Calculated properties

DFT (PBEsol) predicts that the band of the Si-O stretch of OH bonded to Si (mixed with the motion of the slab's own bonds; one mode per cell) at the reacting site after the step O-H* + O-SiCl3* → (O)2SiCl2* + HCl (earlier: SiCl4 binds at O-H and loses Cl as HCl) on a-SiO₂ terminated by OH at an areal density of 4.1 nm⁻² (supercell cross-section 1.5 nm²) (remark: such values missed their lab check in r2SCAN+rVV10; one small patch, and a learned potential made the glass; the product may have lower forms) has a band position (harmonic approximation) of 1014 cm-1. PBEsol ΔSCF on r²SCAN+rVV10 geometries gives a surface Hf atom (bonded to 4 O and 2 F, and to Cl of the adsorbate; 0.9 Å below the adsorbate-free surface's top heavy atom) beside reacted SiCl4 (split into Cl3Si (on Hf and O) and Cl (on Hf)) on fluorine-terminated m-HfO₂(001) with a bridging F density of 7.6 nm⁻² (areal coverage of 0.95 per square nanometer) (remark: its lab check passed, but had no case like this; one of several forms of this termination; the surface is metastable, as it has a lower form; its calibration, in a metal, may not carry over; other products may be lower; less sure for a transition metal in a compound) a Hf 4f7/2 core ionization energy (relative to the vacuum level of the surface with no adsorbate, calibrated using one experimental peak) of 22.71 eV. r²SCAN on HSE06 geometries gives C on O's site next to Ge on Al's site in alpha-Al2O3 [R-3c] (charge 0, spin 1/2, about C1 symmetry, nucleus: Ge with 1 C at 1.83 Å and 5 O at 1.88 to 2.09 Å, part of the defect, 1.83 Å from the atom with the most spin) (remark: the isotropic part lacks core polarization) an a_iso(⁷³Ge) of 25.6 MHz and a b(⁷³Ge) (hyperfine tensor with A∥ = a + 2b) of -1.08 MHz. harmonic transition-state theory on RPBE//rev-vdW-DF2 gives the reaction Mo(CH2CHCH2)Cp(CO)2* → MoCp(CO)2* + CH2CHCH2* on Mo(110) precovered with 11.4 O per nm² (cell cross-section 1.75 nm^2) (remark: the layer rearranges into a higher form than its reference, and a lower one may exist; the layer has a lower arrangement that the search missed; may be too fast, as any rise to the separated fragments isn't counted; the reactant is unbound in this method, so this means little) a log10 of the forward rate coefficient in s⁻¹ at 200 °C of 6.7, a log10 of the forward rate coefficient in s⁻¹ at 300 °C of 7.7 and a log10 of the forward rate coefficient in s⁻¹ at 400 °C of 8.3. LAK on r²SCAN geometries predicts that an O atom (neighbours Ga at 1.85 Å (which has 3 O), Ga at 1.91 Å (4 O), Ga at 2.04 Å (5 O); 2.05 Å from the defect) at an O vacancy with one H 2.0 Å away (charge 0; as H on metal; the missing O was bonded to 2 Ga and 1 Zn; the metals nearest to the vacant site are Ga at 1.6 Å, Zn at 2.1 Å, Ga at 2.3 Å, Ga at 3.1 Å and Zn at 3.1 Å) in amorphous 1:2:1 indium-gallium-zinc oxide (remark: a learned potential made the glass; this form is never the stable one in HSE06) has a s-like net spin within the atom's PAW radius of 0.004 electrons and a p spin population ρp inside the atom's PAW sphere of 0.045 electrons. HSE06 hybrid DFT predicts that interstitial chromium neighboring gold on a lattice site in Si-I (charge +1, spin 1, about C3v symmetry, nucleus: Si with 4 Si at 2.35 to 2.36 Å, 8.21 Å from the atom with the most spin, mean of 3 alike) (remark: may be spin-contaminated) has a spin-up minus spin-down electron count in the atom's Voronoi cell of -0.032 electrons, a spin-up minus spin-down s occupation in the atom's PAW sphere of -0.002 electrons, a p contribution to the site's PAW-sphere spin magnetisation of -0.014 electrons and a d contribution to the site's PAW-sphere spin magnetisation of -0.001 electrons. DFT (PBEsol) predicts that Ti diffusion along the Σ7 (21-30)[0001] symmetric tilt grain boundary in hcp Ru (remark: the same calculation in r2SCAN missed its lab check) has a segregation energy referenced to the solute's lowest-energy site in bulk Ru (negative values favor segregation) of -1.03 eV.